Simulation summary

neutral P atom interacting with a neutral Ta atom in vacuum, energies in the center-of-mass system, collision at zero impact parameter, lowest state found / scalar-relativistic r2SCAN (remark: not checked against measurements; lacks spin-orbit coupling, which matters here) / distance of closest approach at 1 eV 1.681 Å / distance of closest approach at 3 eV 1.629 Å / distance of closest approach at 10 eV 1.503 Å / distance of closest approach at 30 eV 1.300 Å / distance of closest approach at 100 eV 1.040 Å / distance of closest approach at 300 eV 0.803 Å
α-cristobalite SiO2(101) with 4.9 single silanols per nm², band of the symmetric N-H stretch of NH2 bonded to Mo (one mode per cell) at the reacting site after the step O-MoCl4* + NH3 → O-MoCl3(NH2)* + HCl (earlier: MoCl5 binds at O-H and loses Cl as HCl), 1.6 nm² cell / r2SCAN+rVV10 (remark: such values missed their lab check in r2SCAN+rVV10; the product may have lower forms) / ω_harm 3437 1/cm / Morse-estimated fundamental ν_01 3277 1/cm / harmonic freq. (deuterated, H → D) 2482 1/cm